## reaction Ru(acac)* + O* → Ru* + CH3C(O)2CHC(CH3)O* on Ru(10-15), acac: acetylacetonate
rev-vdW-DF2 results
remark: this method puts whole depositions too far uphill
reaction energy for separately adsorbed reactants and products: 0.81 eV

## dissociation of adsorbed Al(CH<sub>3</sub>)Cl<sub>2</sub> into adsorbed Al(CH<sub>3</sub>)Cl and Cl on Mo(321)
rev-vdW-DF2 results
remark: this method puts whole depositions too far uphill
reaction energy for separately adsorbed reactants and products: -0.56 eV